First-principles data

At the hybrid DFT (HSE06) level, near-interface W_Ga plus H in an a-SiO2/a-InGaZnO4 stack (a-InGaZnO4 side of interface 1, d = 6.1 Å) (remark: one site in one model; includes a wider rearrangement of the stack; an unsure charge correction; the passivant doesn't stay bonded at the defect; not checked against measurements) shows an EB, positive when bound, relative to interstitial H 6.0 Å deep in amorphous InGaZnO4, EF = E_VBM of amorphous InGaZnO4 of -0.37 eV, an Eb(H) referenced to H interstitial 6.0 Å inside a-InGaZnO4, bound > 0, EF = midgap of a-InGaZnO4 of -0.37 eV and a binding energy versus interstitial H 6.0 Å into amorphous InGaZnO4, positive if bound, n-type limit with EF at the a-InGaZnO4 CBM of -0.21 eV.